Calculated properties

W2MoTeO12 [P1] by DFT-PBE (remark: doubtful: the cell and its end members may not have kept one structure) => energy of mixing from WMoO6 and WTeO6 in the P21 structure 5.231 meV/atom